Compound; System; Method; Remark; Substitution energy (against bulk K and bulk Ru) [eV]
K on Ru's site in amorphous Ru72B28; mean over sites; RPBE on r2SCAN geometries; "not checked against measurements; a learned potential made the glass"; 4.86